Computed values

At the r²SCAN level, interstitial H in amorphous In-Ga-Zn oxide (In:Ga:Zn = 1:3:2) (168-atom sample no. 5) (remark: a learned potential made the glass; the activation energy is too high, to judge by measurements) shows a long-range migration barrier from the deepest site (charge +1) of 1.48 eV. At the ωB97M-V/SMD//B3LYP-D4 level, the second intermediate in the aqueous cleavage of the Si-O bond of Si(CH3)(OH)2-OH (a cluster model of a low-k organosilicate) by HF (3 further explicit waters, etchant at 1 mol/L, associative path; at this point: adduct) shows a Si-O Wiberg bond order (bond to the leaving group) of 0.70, an intrinsic atomic orbital charge on the central Si of 1.84 e, an intrinsic atomic orbital charge on the leaving O of -0.88 e and a Si-F Wiberg bond order (new bond) of 0.51. According to scalar-relativistic r²SCAN, an isolated system of one neutral oxygen atom and one neutral mercury atom (lowest electronic state found, positive if the Hg end is positive) has a dipole moment (0.2 Å apart) of 0.13 D, a dipole moment (0.25 Å apart) of 1.39 D, a dipole moment (0.3 Å apart) of 1.12 D, a dipole moment (0.35 Å apart) of 0.39 D, a dipole moment (0.4 Å apart) of -0.61 D and a dipole moment (0.45 Å apart) of -1.74 D. According to r²SCAN, an O atom (bonded to 4 In; 3.93 Å from the defect) at interstitial H (charge -1; as H on metal; nearest metals In at 1.9 Å, In at 2.0 Å, In at 2.8 Å, In at 2.8 Å and In at 3.3 Å) in amorphous-phase In2O3 (remark: not checked against measurements; a learned potential made the glass; usually not the lowest form at this charge; without the cell's charged background, about 0.2 eV higher per unit of positive charge; with the core hole its sign may differ) has an initial-state O 1s binding-energy shift (relative to its element's mean in the defect-free film) of 0.12 eV and an initial-state O 1s binding-energy shift (relative to the same atom without the defect) of 0.00 eV. According to r²SCAN+rVV10, pentakis(dimethylamido)tantalum adsorbed on a full inhibitor layer of (dimethylamino)trimethylsilane (bound by SiMe3(NMe2) → SiC5H14N* + ½ H2; 1.9 per nm²), less one molecule per cell, on clean (0001) surface of ruthenium (1.57 nm² cell) (remark: not checked against measurements) has a molecular adsorption energy (negative if bound) of -1.46 eV. At the optB88-vdW//r²SCAN+rVV10 level, the reaction O-H* + AlMe2(OiPr) → O-AlMe(OiPr)* + CH4 (AlMe2(OiPr) = isopropoxodimethylaluminium) on methylated amorphous SiO2 with 2.8 × 10¹⁴ Si-CH3/cm² and 1.4 × 10¹⁴ OH/cm² (SiOCH model) (1.45 nm² cell) (remark: r2SCAN+rVV10 missed its lab check on barriers; one patch of a glass that a learned potential made; the slab may have a lower form) shows an activation barrier (from the adsorbed state) of 0.53 eV and a transition-state energy (relative to the separated reactants) of -0.87 eV. According to PBEsol, polar orthorhombic (Pca21) HfO2 with Y on 12.5% of the cation sites and compensating vacancies on 3.12% of the O sites, with the dopants clustered on neighbouring sites (stress-free, Hf28Y4O62 cell, single domain, axis 1 the long one and 3 along the polarization as counted from fluorite) (remark: not checked against measurements) has an elastic constant C11 of 326 GPa, an elastic constant C22 of 388 GPa, an elastic constant C33 of 381 GPa, an elastic constant C23 of 137 GPa, an elastic constant C13 of 103 GPa and an elastic constant C12 of 145 GPa. According to r²SCAN, an excess chlorine atom in a-Ta4N5 (in one cell, at the most stable site, with nearby atoms Ta 2.40, Ta 2.50, N 2.52, Ta 2.52, N 2.69, N 2.72, Ta 2.82, Ta 2.95 Å away) (remark: a most stable site has a host atom moved to another place, and a lower one may have been missed; a learned potential made the glass) has a Bader charge of Cl of -0.74 e, a rough partial volume of Cl of 6.5 Å³ and a largest displacement of a host atom (one of N) of 1.53 Å. According to r²SCAN+rVV10//rev-vdW-DF2, the surface reaction CH3CH2CH2CH_ads → CH3CH2CH2C_ads + H_ads on single-crystal Ir(111) (remark: the same calculation in rev-vdW-DF2 missed its lab check; the saddle is mainly another motion than the bond's breaking) has an activation barrier from the adsorbed reactant of 0.13 eV. According to transition-state theory on RPBE, a single Mo adatom on Co(0001) with Ge in a quarter of its top layer (remark: not checked against measurements; functionals disagree on its spin; the added element's arrangement is assumed; the prefactor is assumed, and may be tenfold off) has a rate per path of exchange with a surface atom (25 °C) of 7.5 s⁻¹, a rate per path of exchange with a surface atom (100 °C) of 1500 s⁻¹, a rate per path of exchange with a surface atom (250 °C) of 650000 s⁻¹ and a rate per path of exchange with a surface atom (400 °C) of 1.9e+07 s⁻¹. At the HSE06 on r²SCAN geometries level, an O atom (bonded to 2 In and 1 Ga at 1.80 to 2.16 Å) in underdense amorphous InGaZnO4 of density 5.53 g/cm³ (defect-free, quenched sample 5) (remark: such values missed their lab check; a learned potential made the glass) shows a quadrupole coupling C_Q of ¹⁷O of 5.24 MHz. At the scalar-relativistic Hartree-Fock level, an isolated pair of neutral Nb and Sn atoms (lowest electronic state found, relative to the separate atoms) (remark: not checked against measurements) shows an interaction energy (0.8 Å apart) of 600.6 eV, an interaction energy (0.9 Å apart) of 371.8 eV, an interaction energy (1 Å apart) of 240.9 eV, an interaction energy (1.1 Å apart) of 161.4 eV, an interaction energy (1.2 Å apart) of 110.1 eV and an interaction energy (1.3 Å apart) of 75.36 eV. According to RPBE//r²SCAN+rVV10, the reaction GeH3* → GeH2* + H* (decomposition of an adsorbed fragment; the group's H moves to a surface Ge atom that is bonded to its site, and its Ge atom bonds to a surface Ge atom that is bonded to its site) at neighbouring atoms of two dimers in one row (Ge-GeH3 and Ge-H) on otherwise clean germanium (001)-(2×1) surface (2.56 nm² cell) (remark: r2SCAN+rVV10 missed its lab check on barriers; a state with two lone dangling bonds may have a lower, spin-polarized form) has an activation barrier of 0.60 eV and a reverse barrier of 0.24 eV. According to r²SCAN, tetragonal (P42/nmc) HfO2 with uncompensated vacancies on 1.56% of the O sites (stress-free, Hf32O63 cell) (remark: not checked against measurements) has a mean optical permittivity of 4.88. At the r²SCAN level, oxygen vacancy near the a-HfO2/a-InGaZnO4 interface (2.4 Å into the amorphous InGaZnO4 from interface 1) (remark: one site in one model; one charge is only metastable; the glass itself may hold the carrier; includes a wider rearrangement of the stack; a lower structure may be missing; the same calculation in HSE06 missed its lab check) shows a transition level above valence band of amorphous InGaZnO4 (+2/0) of 2.04 eV. According to ωB97M-V//r²SCAN+rVV10, the reaction O-AlMe(OiPr)* → O-AlMe(OH)* + MeCH=CH2 (alkene elimination; following O-H* + AlMe2(OiPr) → O-AlMe(OiPr)* + CH4; the grafted Al is bonded to one O and one OH of the surface) on OH-terminated α-Al2O3(0001) with a bridging-OH coverage of 15.3 per nm² (1.37 nm² cell) (remark: not checked against measurements) has an activation barrier of 2.20 eV and a reverse barrier (from the adsorbed products) of 1.82 eV.